Computed values

B2 YMg [Pm-3m], r2SCAN structure / LAK + Boltzmann transport with a constant mean free path (remark: the same calculation in r2SCAN missed its lab check; the mean Hall coefficient's sign depends on the scattering that is assumed) / ordinary R_H (295 K, B → 0) 1.55 ×10⁻¹⁰ m³/C
Sb-doped SiGe (F-43m, 7.3×10²⁰ cm⁻³, 3.12% of Ge sites substituted), ordered alloy supercell, periodic charge-neutral doping, pristine r2SCAN lattice constants, SOC not included / HSE06 on r2SCAN geometries (remark: this method missed its lab check) / optical effective mass m*_opt from rigidly filling the undoped host's conduction band with as many electrons 0.361 m0 / rigid-band unscreened plasma energy of the pristine host at equal electron density 1.67 eV
aqueous-phase reaction of Si(OH)3-OH with F⁻ that breaks the Si–O bond, associative pathway, 3 additional explicit waters, etchant concentration 1 mol/L / PBE0-D3(BJ)/SMD//B3LYP-D4 (remark: this method missed its lab check; the change with temperature is unreliable) / common logarithm of the transition-state theory (TST) rate per bond per second in 1 molar etchant at 80 °C 0.3
NiB [Cmcm], (110) single crystal, in-plane transport perpendicular to [001], fully diffuse surface scattering (p = 0) / r2SCAN + a Boltzmann size-effect model (remark: not checked against measurements; its bulk resistivity comes from a calculation that missed its lab check) / 295 K resistivity of a square nanowire, 5 nm × 5 nm cross-section 37.1 uOhm cm / 295 K resistivity of a square nanowire, 10 nm × 10 nm cross-section 23.0 uOhm cm / 295 K resistivity of a square nanowire, 20 nm × 20 nm cross-section 16.0 uOhm cm
interstitial H near the interface of HfO2/SiO2 on Si(001), SiO2/Si(001) interface 1 (upper Si face), 0.2 Å into the a-SiO2, bound to 2 Si in the +1 charge state and 1 Si in the -1 state / HISS (remark: one site in one model; a metastable level in HSE06; its depth differs with its charge; the same calculation in HSE06 missed its lab check) / defect level (+1/0) above E_V of silicon 0.93 eV
beta-Si3N4, interstitial hydrogen atom adjacent to an interstitial oxygen atom, N↑ − N↓ equivalent to 1 μB at q = -2 and 0 μB at q = -3, higher-lying local minimum at q = -2 / DFT-HSE06 (remark: one charge is never the lowest (negative U); the pair isn't bound at some charges) / ε(−2/−3) − E_v 2.68 eV / E_c − ε(−2/−3) 3.09 eV
the gas-phase dissociation Pt(PF3)⁻ → Pt⁻ + PF3 / ωB97M-V//ωB97X-D3(BJ) (remark: not checked against measurements; includes a large, rough spin-orbit shift) / 0 K dissociation energy 2.07 eV
Σ5 (740)/(810)[001] asymmetric tilt grain boundary in fcc Al / r2SCAN + Landauer transport (remark: this method missed its lab check) / specific resistance 0.394 fΩ m² / mean electron reflectance with the (740) grain as the incident side 34.6 % / mean electron reflectance with the (810) grain as the incident side 37.4 % / areal Landauer conductance 0.9139 ×10¹⁵ S/m²
ordered Hf0.5Zr0.5O2 [Pc], tungsten replacing hafnium, N↑ − N↓ equivalent to 1 μB at q = +1 and 2 μB at q = 0 / HISS + one-dimensional multiphonon theory with HSE06 coupling (remark: other routes probably dominate; such values missed their lab check badly, and real capture can be far faster) / electron capture cross section by direct multiphonon emission at room temperature for the defect in charge state +1 1.7e-20 cm²
a free-standing (011) film of 8 cation layers cut from polar orthorhombic (Pca21) ZrO2, polar axis c, at -1.5% biaxial strain, with 1 × (OH⁻ added on the positive face and H⁺ added on the negative face) per 37 Å² cell / r2SCAN+rVV10 (remark: not checked against measurements) / ⟨q_Bader⟩ of cations in cation layer 7 (numbered from the surface that P points to) 2.69 e / ⟨q_Bader⟩ of cations in cation layer 8 (numbered from the surface that P points to) 2.62 e
gaseous Ru(C6H6)2⁻, doublet, rearranged, anion of: bis(benzene)ruthenium / ωB97X-D3(BJ) (remark: the ion is at best metastable) / net atomic charge of ruthenium in the Hirshfeld scheme 0.31 e / unpaired spin population on ruthenium from Hirshfeld analysis 0.41
4H-SiC, oxygen replacing carbon adjacent to a carbon vacancy defect, 4H polytype, charge +1, spin 1/2, on the hexagonal site of C and the quasi-cubic site of C, about Cs symmetry, nucleus: Si with 4 C at 1.88 to 1.93 Å, 3.12 Å from the atom with the most spin, mean of 2 alike / PBEsol on HSE06 geometries (remark: rough, as it's sensitive to the k-mesh; the isotropic part lacks core polarization) / isotropic hyperfine constant a(²⁹Si) -7.22 MHz / ²⁹Si anisotropic HFCC A_aniso (A∥ = A_iso + 2A_aniso) -1.05 MHz
chlorine-terminated Si(001)-2×1 surface, reaction SiH4(g) + Cl* → H* + SiH3Cl(g) (exchange with a surface group; the two bonds swap partners) at a surface Ge atom next to Si, 2.36 nm² slab cell / HSE06-D3(BJ)//r2SCAN+rVV10 (remark: not checked against measurements) / ΔE_ads before reaction (negative if bound) -0.18 eV
the reaction CNH* → CN* + H* on Si-terminated MnP-type RhSi(011) (axes b < a < c) / harmonic transition-state theory on optB88-vdW//rev-vdW-DF2 (remark: the same calculation in rev-vdW-DF2 missed its lab check on barriers) / 200 °C forward rate constant, log10(k/s⁻¹) 6.2 / 300 °C forward rate constant, log10(k/s⁻¹) 7.6 / 400 °C forward rate constant, log10(k/s⁻¹) 8.6 / log10 of the reverse rate constant in s⁻¹ at 300 °C, per site at unit coverages 3.6
monoclinic HfO2 [P21/c], Ca on Hf's site, net spin 0 μB at charge 0 and 1 μB at charge -1, in a metastable form at charge -1 / DFT-r2SCAN (remark: one charge is never the lowest (negative U); the carrier changes its orbital on the way; one vibration describes it poorly; from an extrapolated curve; such barriers missed their lab check, and real ones can be far lower) / ΔE_b for electron capture, q = 0 (classical, from potential energy curves along the configuration coordinate) 0.00 eV / Marcus electron-capture barrier, q = 0 0.00 eV
dissociation of HC3N into NCCC and H in the gas phase, parent molecule: cyanoacetylene / B2GP-PLYP-D3(BJ)//ωB97X-D3(BJ) (remark: not checked against measurements; spin-contaminated) / ΔE_diss(0 K) 5.92 eV
the product complex of the gas-phase reaction WCl5 + SiH(NH2)3 → WHCl4 + SiCl(NH2)3, doublet; second reactant: a molecular model of a hydride on nitride; surface modeled: silicon nitride / ωB97M-V//ωB97X-D3(BJ) (remark: not checked against measurements; strong spin-orbit coupling is left out) / relative enthalpy ΔH at 298 K (isolated reactants taken as zero) -136.0 kJ mol⁻¹
SiH2Cl2 adsorbed on θ-TaN(0001) whose next N layer is fully replaced by NH, coverage 1.12 × 10¹⁴ cm⁻², molecular state / rev-vdW-DF2 (remark: not checked against measurements; an idealized termination) / adsorption energy (negative if bound) -0.32 eV
In-Ga-Zn oxide (amorphous, 3:1:2 metal atomic ratio), O atom (bonded to 3 In and 1 Ga; 2.95 Å from the defect) at an O vacancy holding one H (charge +1; as H on metal; the missing O was bonded to 3 In; nearest metals In at 2.0 Å, In at 2.0 Å, In at 2.2 Å, Ga at 3.5 Å and Zn at 3.7 Å) / DFT-r2SCAN (remark: not checked against measurements; a learned potential made the glass; without the cell's charged background, about 0.2 eV higher per unit of positive charge; with the core hole its sign may differ) / O 1s binding energy shift in the initial-state approximation, relative to the O mean in the pristine film 0.81 eV / ΔE_B(O 1s, initial state) with respect to the same site in the defect-free cell 0.24 eV
gas-phase reaction In(OtBu)3 + H2O → In(OH)(OtBu)2 + tBuOH / ωB97M(2)//PBE0-D3(BJ) (remark: not checked against measurements) / heat of reaction at 298 K (ΔH, negative if exothermic) 10.1 kJ mol⁻¹
gas-phase reaction Ta(nBu)Cl4 → TaHCl4 + C4H8, C4H8: 1-butene / PBE0-D3(BJ) (remark: not checked against measurements) / heat of reaction at 298 K (ΔH, negative if exothermic) 125.3 kJ mol⁻¹ / entropy change of the reaction at 298 K and 1 bar 173 J/(mol K)
gaseous TaI3⁻, quartet, anion of: tantalum triiodide / PBE0-D3(BJ)//ωB97X-D3(BJ) (remark: the doublet is spin-contaminated, so the true gap may differ much) / electronic energy of the doublet relative to the quartet 0.52 eV
adsorbate-free Si(100) with buckled Si-Si dimers in a p(2×2) arrangement, N atom (bonded to N, and to Si of the surface) of intact adsorbed N2O, coverage 0.85 × 10¹⁴ cm⁻² / r2SCAN ΔSCF on r2SCAN+rVV10 geometries (remark: not checked against measurements; at best metastable, as a reacted form is lower; less sure, as electrons probably drifted into a level that the hole pulls down) / N 1s BE shift (reference: N attached to N in N2O vapor) -6.08 eV / N 1s final-state shift with respect to N bound to N in gas-phase N2O -4.25 eV
beta-Ga2O3 [C2/m], C on O's site next to C on O's site, charge +2, at a 3-fold site of O, C1 symmetry, local vibrational mode: the only one, mainly a stretch of C-C / HSE06 at r2SCAN's lattice (remark: its lab check passed, but had no case like this) / harmonic vibrational wavenumber 1981 cm⁻¹
gas-phase reaction Rh(EtCp)(chd) → Rh(chd) + EtCp, chd: 1,3-cyclohexadiene / a collision-limit estimate on ωB97M-V//PBE0-D3(BJ) with Lindemann falloff (remark: not checked against measurements; unsure, as CCSD(T) disagrees; a structure keeps a stray imaginary mode) / log10 of an upper bound on the rate constant in s⁻¹ at 300 °C, in 100 Pa of N2 -17.9
orthorhombic (Pca2_1) Hf0.5Zr0.5O2(001) ferroelectric capacitor with Mo(110) electrodes at zero bias, 8 cation planes thick, ordered alloy, bcc Mo strained to fit the film, single domain, polarization counted from cubic fluorite, with Si in place of all the outermost cations at its top interface, at the top electrode / PBEsol with a finer k-mesh on r2SCAN+rVV10 geometries (remark: the same calculation in r2SCAN+rVV10 missed its lab check; an interface reacted; includes any change in the interface's bonding) / change in the interfacial barrier E_C − E_F on ferroelectric switching (P away from minus toward the electrode) 0.55 eV
substitutional Hf at a site 4.6 Å below the Pt(111) surface / rev-vdW-DF2 (remark: this method missed its lab check on pure metals) / E_f(Hf_Pt) with respect to solid Hf and Pt -4.62 eV
vacant O site in a stack of non-crystalline HfO2 between Pt(111) contacts, 2.1 Å from the outermost electrode layer at interface 2, site with 2 Hf + 1 Pt nearest neighbours, areal density 9.9×10¹³ cm⁻² / LAK (remark: one site in one model; run without spin) / ΔN_Bader of the electrode due to the defect (positive for electrons gained) 0.97
amorphous WO3 with 4.1 OH/nm² (model of the native oxide on W), reaction Ru(dmbd)(CO)3 → Ru(dmbd)(CO)2* + CO (Ru(dmbd)(CO)3 = tricarbonyl(2,3-dimethylbutadiene)ruthenium), 1.46 nm² surface unit cell, gas-phase pressure of 10 Pa / transition-state theory on optB88-vdW//r2SCAN+rVV10 (remark: r2SCAN+rVV10 missed its lab check on sticking probabilities; a lower path may exist; one patch of a glass that a learned potential made) / activation energy for reaction out of the adsorbed state from the Arrhenius equation at 250 °C 1.52 eV / log10 of the rate constant from the adsorbed state in s⁻¹ at 250 °C -1.2 / log10(k_−1/s⁻¹) for the reverse step at 250 °C 11.4 / log10 of the reactive sticking coefficient at 250 °C -10.9
P21/c-phase HfO2 doped with lanthanum (6.25% of cations), with oxygen vacancies on 1.56% of oxygen sites for charge compensation and on another 1.56% without compensation, fully relaxed, single Hf30La2O62 SQS / DFT-PBEsol (remark: not checked against measurements; the gap is narrow, which makes responses unsure) / ⟨ε^S⟩, static relative permittivity 20.2 / mean high-frequency relative permittivity 5.71 / lowest principal static dielectric constant at constant strain 16.4 / intermediate principal static κ at fixed strain 20.6 / maximum principal static dielectric constant, strain-clamped 23.5
bare Ir(111), C atom (in CH3Al; bonded to 3 H and Al) of reacted AlHMe2 (split into CH3Al (on Ir), H (on Ir) and CH3 (on Ir)), coverage 0.98 per nm² / r2SCAN ΔSCF on r2SCAN+rVV10 geometries (remark: not checked against measurements; other products may be lower) / core-level C 1s binding-energy shift (relative to C bonded to 3 H and Al in gaseous AlHMe2, after adding the adsorbate-free surface's work function) -0.88 eV / initial-state part of the C 1s shift (relative to C bonded to 3 H and Al in gaseous AlHMe2, after adding the adsorbate-free surface's work function) 1.09 eV / final-state (screening) part of the C 1s shift (relative to C bonded to 3 H and Al in gaseous AlHMe2, after adding the adsorbate-free surface's work function) -1.97 eV
RhAl [Pm-3m], free-standing 4 nm thick (110) film, 19 atomic layers, 300 K, current along [001] / DFT-r2SCAN (remark: not checked against measurements) / conductance per unit width in the ballistic limit 24.5 G₀/nm / ballistic conductance per unit area 0.474 ×10¹⁵ S/m² / bulk-normalized ballistic conductance per area 1.01 / conductivity relative to bulk at the same constant relaxation time 0.875